Computed values

| crystal | case | functional | remark | result |
|---|---|---|---|---|
| a shorted capacitor of tetragonal (P4mm) PbTiO3 (001) between Pt(001) electrodes | 17 cation planes thick, ending in PbO, fcc Pt strained to fit the film, abrupt single-domain model, with La in place of all the outermost cations at its top interface, polarized away from the top interface | r2SCAN+rVV10 | not checked against measurements; a band edge is near the Fermi level in r2SCAN+rVV10, so carriers may spill into the film | thickness-direction zero-field polarization of the structure midway through the film 83.0 μC/cm²; mid-film electric displacement 81.4 μC/cm² |
| FE PbTiO₃ (tetragonal, P4mm, (001) orientation) contacted on both sides by TiN(001) electrodes shorted together | 16 cation planes thick, ending in TiO2 below and PbO above, rock-salt TiN strained to fit the film, abrupt single-domain model, polarized away from the top interface | r2SCAN+rVV10 | not checked against measurements; the electrode is strained by up to 8.1%; carriers spilled into the film in r2SCAN+rVV10, so barriers and fields reflect a pinned band edge, not the interface | thickness-direction zero-field polarization of the structure midway through the film 84.4 μC/cm² |
| short-circuited Mo(110)/HfO₂(001)/Mo(110) capacitor with a polar Pca2_1 film | body-centred cubic Mo strained onto a film of 4 cation planes, atomically abrupt contacts, single-domain state, zero of polarisation at cubic fluorite | r2SCAN+rVV10 | not checked against measurements; rough, as the film has no bulk-like middle | polarization along the film normal for the mid-film structure at zero electric field, with respect to cubic fluorite 60.3 μC/cm²; through-thickness strain in the middle of the film relative to bulk strained to the same in-plane lattice -1.1 % |
| TaC/Al₀.₆₇Sc₀.₃₃N/TaC stack in short circuit ((0001)-oriented wurtzite film, Ta-terminated (111) electrodes) | 8 cation layers thick, ordered alloy with minority cations in zigzag chains, rock-salt TaC strained to match the film, abrupt interfaces, single domain | r2SCAN+rVV10 | not checked against measurements; carriers spilled into the film in r2SCAN+rVV10, so barriers and fields reflect a pinned band edge, not the interface | zero-field Pz of the mid-film structure (layered hexagonal reference) 96.8 μC/cm²; mid-film electric displacement 93.2 μC/cm² |
| NiSi₂/Al₀.₇₅Sc₀.₂₅N/NiSi₂ stack in short circuit ((0001)-oriented wurtzite film, Si-terminated (111) electrodes) | 8 cation planes thick, ordered alloy with zigzag chains of the rarer cation, fluorite-type NiSi2 strained to fit the film, abrupt single-domain model | r2SCAN+rVV10 | not checked against measurements | zero-field Pz of the mid-film structure (layered hexagonal reference) 116.1 μC/cm²; mid-film electric displacement 115.9 μC/cm²; through-thickness strain in the middle of the film relative to bulk strained to the same in-plane lattice -0.1 %; average out-of-plane polar displacement of cations relative to anions in the bulk 0.55 Å |
| (0001)-oriented wurtzite Al₀.₆₇Sc₀.₃₃N between shorted (110)-oriented molybdenum electrodes | single-domain ordered alloy film of 10 cation planes, less abundant cation in zigzag chains, atomically sharp contacts to bcc molybdenum strained to the film | r2SCAN+rVV10 | not checked against measurements | zero-field Pz of the mid-film structure (layered hexagonal reference) 108.4 μC/cm²; mid-film electric displacement 109.3 μC/cm²; through-thickness strain in the middle of the film relative to bulk strained to the same in-plane lattice 0.2 %; average out-of-plane polar displacement of cations relative to anions in the bulk 0.50 Å |
| shorted PbTiO₃ FeCAP (P4mm phase, (001) orientation) with SrO-terminated SrRuO₃(001) on both sides | 21-cation-layer film, TiO₂ termination, SrRuO₃ (cubic perovskite) strained to the film lattice, abrupt monodomain model | r2SCAN+rVV10 | not checked against measurements; carriers spilled into the film in r2SCAN+rVV10, so barriers and fields reflect a pinned band edge, not the interface | thickness-direction zero-field polarization of the structure midway through the film 53.3 μC/cm² |
| (0001)-oriented wurtzite GaN between shorted (111)-oriented platinum electrodes | 8-cation-layer film, fcc Pt electrodes strained to the film's lattice, monodomain, sharp interfaces | r2SCAN+rVV10 | not checked against measurements | zero-field Pz of the mid-film structure (layered hexagonal reference) 134.1 μC/cm²; mid-film electric displacement 134.5 μC/cm²; through-thickness strain in the middle of the film relative to bulk strained to the same in-plane lattice -0.1 %; average out-of-plane polar displacement of cations relative to anions in the bulk 0.64 Å |
| (0001) slab of AlN in the wurtzite structure between the RuO₂ faces of shorted SrRuO₃(001) electrodes | 8 cation planes thick, cubic perovskite SrRuO3 strained to fit the film, single domain | r2SCAN+rVV10 | not checked against measurements; an electrode reconstructed; an interface reacted | zero-field Pz of the mid-film structure (layered hexagonal reference) 132.6 μC/cm²; through-thickness strain in the middle of the film relative to bulk strained to the same in-plane lattice -0.2 % |
| (0001)-oriented wurtzite AlN between shorted (110)-oriented vanadium electrodes | single-domain slab with 8 cation planes, bcc vanadium strained to fit it, atomically abrupt interfaces | r2SCAN+rVV10 | not checked against measurements | zero-field Pz of the mid-film structure (layered hexagonal reference) 138.3 μC/cm²; mid-film electric displacement 141.0 μC/cm²; through-thickness strain in the middle of the film relative to bulk strained to the same in-plane lattice 0.3 %; average out-of-plane polar displacement of cations relative to anions in the bulk 0.59 Å |
| a shorted capacitor of polar (Pca21) ZrO2 (111) between Si-ended CoSi2(111) electrodes | 6 cation planes thick, fluorite-type CoSi2 strained to fit the film, abrupt single-domain model, polarization counted from cubic fluorite | r2SCAN+rVV10 | not checked against measurements | polarization along the film normal for the mid-film structure at zero electric field, with respect to cubic fluorite 33.5 μC/cm²; mid-film electric displacement 33.8 μC/cm²; through-thickness strain in the middle of the film relative to bulk strained to the same in-plane lattice 0.0 %; average out-of-plane polar displacement of cations relative to anions in the bulk 0.17 Å |
| Co(0001)/w-Al₀.₇₅Sc₀.₂₅N(0001)/Co(0001) junction in short circuit | t = 8 cation layers, cation-ordered alloy (minority species in zigzag chains), Co (hcp) lattice-matched to the film by straining the metal, abrupt monodomain model | r2SCAN+rVV10 | not checked against measurements; an electrode reconstructed | zero-field Pz of the mid-film structure (layered hexagonal reference) 118.3 μC/cm²; mid-film electric displacement 119.3 μC/cm²; through-thickness strain in the middle of the film relative to bulk strained to the same in-plane lattice 0.1 % |
| (001)-oriented ferroelectric KNbO₃ film (P4mm) sandwiched between short-circuited ruthenium-terminated RuAl(001) electrodes | tFE = 17 cation layers, KO-terminated, RuAl (CsCl type) strained to the FE lattice, sharp interfaces, single domain | r2SCAN+rVV10 | not checked against measurements; the electrode is strained by up to 5.8%; carriers spilled into the film in r2SCAN+rVV10, so barriers and fields reflect a pinned band edge, not the interface | thickness-direction zero-field polarization of the structure midway through the film 33.3 μC/cm² |
| a shorted capacitor of tetragonal (P42/nmc) ZrO2 (100) between Ti-ended TiN(111) electrodes | 8 cation planes thick, clamped to the polar phase's lattice, pseudocubic indices, fourfold axis in the plane along the polar phase's long axis, rock-salt TiN strained to fit the film, abrupt single-domain model | r2SCAN+rVV10 | not checked against measurements; a band edge is near the Fermi level in r2SCAN+rVV10, so carriers may spill into the film | polarization along the film normal for the mid-film structure at zero electric field, with respect to cubic fluorite 0.0 μC/cm²; mid-film electric displacement 0.0 μC/cm² |
| VN/AlN/VN stack in short circuit ((0001)-oriented wurtzite film, N-terminated (111) electrodes) | sharp-interface monodomain model, 8 cation planes, VN (NaCl prototype, Fm-3m) strained to the film's in-plane cell | r2SCAN+rVV10 | not checked against measurements; the electrode is strained by up to 5.6%; an electrode reconstructed | zero-field Pz of the mid-film structure (layered hexagonal reference) 136.5 μC/cm²; mid-film electric displacement 137.8 μC/cm²; through-thickness strain in the middle of the film relative to bulk strained to the same in-plane lattice 0.1 % |
| a shorted capacitor of polar (Pca21) Hf0.5Zr0.5O2 (001) between C-ended TiC(111) electrodes | 8 cation planes thick, ordered alloy, rock-salt TiC strained to fit the film, single domain, polarization counted from cubic fluorite | r2SCAN+rVV10 | not checked against measurements; an electrode reconstructed; an interface reacted | polarization along the film normal for the mid-film structure at zero electric field, with respect to cubic fluorite 59.3 μC/cm²; mid-film electric displacement 59.9 μC/cm²; through-thickness strain in the middle of the film relative to bulk strained to the same in-plane lattice -0.4 % |
| a shorted capacitor of tetragonal (P4mm) BaTiO3 (001) between Cr(001) electrodes | 16 cation planes thick, ending in TiO2 below and BaO above, bcc Cr strained to fit the film, single domain, polarized away from the top interface, reached by spontaneous reversal from the opposite polarity | r2SCAN+rVV10 | not checked against measurements; carriers spilled into the film in r2SCAN+rVV10, so barriers and fields reflect a pinned band edge, not the interface | thickness-direction zero-field polarization of the structure midway through the film 36.4 μC/cm²; mid-film electric displacement 37.2 μC/cm² |
| short-circuited Pd(111)/Hf₀.₅Zr₀.₅O₂(001)/Pd(111) capacitor with a polar Pca2_1 film | film thickness 8 cation planes, chemically ordered alloy, face-centered cubic palladium strained in-plane to match the film, atomically sharp interfaces, single-domain state, P measured from cubic fluorite | r2SCAN+rVV10 | not checked against measurements; the electrode is strained by up to 5.4% | polarization along the film normal for the mid-film structure at zero electric field, with respect to cubic fluorite 60.7 μC/cm²; mid-film electric displacement 61.5 μC/cm²; through-thickness strain in the middle of the film relative to bulk strained to the same in-plane lattice -0.3 % |
| short-circuited Mo(110)/Hf₀.₅Zr₀.₅O₂(001)/Mo(110) capacitor with a polar Pca2_1 film | 8 cation planes thick, ordered alloy, bcc Mo strained to fit the film, abrupt single-domain model, polarization counted from cubic fluorite, with 1 O removed for each outermost cation at its top interface, polarized away from the top interface | r2SCAN+rVV10 | not checked against measurements | polarization along the film normal for the mid-film structure at zero electric field, with respect to cubic fluorite 56.7 μC/cm²; mid-film electric displacement 57.2 μC/cm²; through-thickness strain in the middle of the film relative to bulk strained to the same in-plane lattice -0.1 %; average out-of-plane polar displacement of cations relative to anions in the bulk 0.29 Å |
| NbN/Al₀.₇₅Y₀.₂₅N/NbN stack in short circuit ((0001)-oriented wurtzite film, Nb-terminated (111) electrodes) | 8 cation layers thick, ordered alloy with minority cations in zigzag chains, rock-salt NbN strained to match the film, abrupt interfaces, single domain | r2SCAN+rVV10 | not checked against measurements; the electrode is strained by up to 7.4%; an electrode reconstructed | zero-field Pz of the mid-film structure (layered hexagonal reference) 115.3 μC/cm²; mid-film electric displacement 116.1 μC/cm²; through-thickness strain in the middle of the film relative to bulk strained to the same in-plane lattice -0.1 % |
| TiN/AlN/TiN stack in short circuit ((0001)-oriented wurtzite film, Ti-terminated (111) electrodes) | sharp-interface monodomain model, 6 cation planes, TiN (NaCl prototype, Fm-3m) strained to the film's in-plane cell | r2SCAN+rVV10 | not checked against measurements; the film is so thin that its interfaces distort its middle | zero-field Pz of the mid-film structure (layered hexagonal reference) 136.3 μC/cm²; through-thickness strain in the middle of the film relative to bulk strained to the same in-plane lattice 0.1 % |
| (0001)-oriented wurtzite AlN between shorted (111)-oriented palladium electrodes | 8-cation-layer film, fcc Pd electrodes strained to the film's lattice, monodomain, sharp interfaces | r2SCAN+rVV10 | not checked against measurements | zero-field Pz of the mid-film structure (layered hexagonal reference) 134.2 μC/cm²; mid-film electric displacement 133.3 μC/cm²; through-thickness strain in the middle of the film relative to bulk strained to the same in-plane lattice -0.1 %; average out-of-plane polar displacement of cations relative to anions in the bulk 0.59 Å |
| short-circuited ZrB₂(0001)/Pca2_1-HfO₂(001)/ZrB₂(0001) heterostructure with each electrode terminated by its B plane | sharp-interface monodomain model, 8 cation planes, ZrB₂ (AlB₂ prototype) strained to the film's in-plane cell, cubic fluorite reference for P | r2SCAN+rVV10 | not checked against measurements | polarization along the film normal for the mid-film structure at zero electric field, with respect to cubic fluorite 64.7 μC/cm²; mid-film electric displacement 66.5 μC/cm²; through-thickness strain in the middle of the film relative to bulk strained to the same in-plane lattice -0.7 %; average out-of-plane polar displacement of cations relative to anions in the bulk 0.29 Å |
| short-circuited Mo(110)/ZrO₂(001)/Mo(110) capacitor with a polar Pca2_1 film | body-centred cubic Mo strained onto a film of 8 cation planes, atomically abrupt contacts, single-domain state, zero of polarisation at cubic fluorite | r2SCAN+rVV10 | not checked against measurements | polarization along the film normal for the mid-film structure at zero electric field, with respect to cubic fluorite 53.4 μC/cm²; mid-film electric displacement 52.9 μC/cm²; through-thickness strain in the middle of the film relative to bulk strained to the same in-plane lattice -0.1 %; average out-of-plane polar displacement of cations relative to anions in the bulk 0.29 Å |
| tetragonal P42/nmc ZrO₂ (100) film sandwiched between W(110) electrodes under short-circuit conditions | 8 cation planes thick, clamped to the polar phase's lattice, pseudocubic indices, fourfold axis in the plane along the polar phase's long axis, bcc W strained to fit the film, abrupt single-domain model | r2SCAN+rVV10 | not checked against measurements | polarization along the film normal for the mid-film structure at zero electric field, with respect to cubic fluorite 3.1 μC/cm²; mid-film electric displacement 3.3 μC/cm²; through-thickness strain in the middle of the film relative to bulk strained to the same in-plane lattice 0.1 % |
| RhAl/Al₀.₆₇Sc₀.₃₃N/RhAl stack in short circuit ((0001)-oriented wurtzite film, Al-terminated (001) electrodes) | t = 8 cation layers, ordered zigzag chains of minority cations, RhAl (CsCl type) strained to film, monodomain, abrupt interfaces | r2SCAN+rVV10 | not checked against measurements; the electrode is strained by up to 5.3% | zero-field Pz of the mid-film structure (layered hexagonal reference) 112.8 μC/cm²; mid-film electric displacement 116.0 μC/cm²; through-thickness strain in the middle of the film relative to bulk strained to the same in-plane lattice 0.8 % |
| (001)-oriented ferroelectric KNbO₃ film (P4mm) sandwiched between short-circuited nickel-terminated NiAl(001) electrodes | tFE = 17 cation layers, KO-terminated, NiAl (CsCl type) strained to the FE lattice, sharp interfaces, single domain | r2SCAN+rVV10 | not checked against measurements; a band edge is near the Fermi level in r2SCAN+rVV10, so carriers may spill into the film | thickness-direction zero-field polarization of the structure midway through the film 25.6 μC/cm²; mid-film electric displacement 24.4 μC/cm² |
| a shorted capacitor of wurtzite AlN (0001) between Pt(110) electrodes | 8 cation planes thick, fcc Pt strained to fit the film, abrupt single-domain model | r2SCAN+rVV10 | not checked against measurements; an electrode reconstructed | zero-field Pz of the mid-film structure (layered hexagonal reference) 134.7 μC/cm²; mid-film electric displacement 134.3 μC/cm²; through-thickness strain in the middle of the film relative to bulk strained to the same in-plane lattice 0.0 % |
| shorted capacitor of wurtzite Al0.67Sc0.33N (0001) on Pt(111) and under Ti-ended TiN(111) | 8 cation planes thick, ordered alloy with zigzag chains of the rarer cation, fcc Pt and rock-salt TiN strained to fit the film, abrupt single-domain model, polarized away from the top interface | r2SCAN+rVV10 | not checked against measurements; the top electrode is strained by up to 5.6% | zero-field Pz of the mid-film structure (layered hexagonal reference) 114.1 μC/cm²; mid-film electric displacement 118.5 μC/cm²; through-thickness strain in the middle of the film relative to bulk strained to the same in-plane lattice 1.0 % |
| short-circuited RhAl(110)/ZrO₂(001)/RhAl(110) capacitor with a ferroelectric Pca2_1 film | sharp-interface monodomain model, 8 cation planes, RhAl (CsCl prototype) strained to the film's in-plane cell, cubic fluorite reference for P | r2SCAN+rVV10 | not checked against measurements | polarization along the film normal for the mid-film structure at zero electric field, with respect to cubic fluorite 60.2 μC/cm²; mid-film electric displacement 60.8 μC/cm²; through-thickness strain in the middle of the film relative to bulk strained to the same in-plane lattice -0.3 %; average out-of-plane polar displacement of cations relative to anions in the bulk 0.29 Å |
| TiN/Al₀.₆₇Sc₀.₃₃N/TiN stack in short circuit ((0001)-oriented wurtzite film, Ti-terminated (111) electrodes) | 8 cation planes thick, ordered alloy with zigzag chains of the rarer cation, rock-salt TiN strained to fit the film, abrupt single-domain model, with 1/3 N removed for each outermost cation at its top interface, polarized toward the top interface | r2SCAN+rVV10 | not checked against measurements; the electrode is strained by up to 5.6% | zero-field Pz of the mid-film structure (layered hexagonal reference) 106.5 μC/cm²; mid-film electric displacement 106.5 μC/cm²; through-thickness strain in the middle of the film relative to bulk strained to the same in-plane lattice 0.2 % |
| T-phase (P4mm) KNbO₃ (001) layer between two grounded Al (001) contacts | 16 cation planes thick, ending in NbO2 below and KO above, fcc Al strained to fit the film, abrupt single-domain model, polarized away from the top interface | r2SCAN+rVV10 | not checked against measurements; an electrode reconstructed; carriers spilled into the film in r2SCAN+rVV10, so barriers and fields reflect a pinned band edge, not the interface | thickness-direction zero-field polarization of the structure midway through the film 28.3 μC/cm² |